Simulation summary

When an O atom (neighbours Ga at 1.83 Å (which has 4 O), Ga at 1.84 Å (4 O), Zn at 2.03 Å (4 O)) in low-density a-InGaZnO4 model with ρ = 4.75 g·cm⁻³ (quenched structure 2, no defects, broadening of 1 eV, energy axis shifted so the ZnO peak matches experiment) is calculated with LAK with a full core hole on r²SCAN geometries (remark: not checked against measurements; a learned potential made the glass), the absorption cross-section at the only O K-edge peak is 1.28 Mb.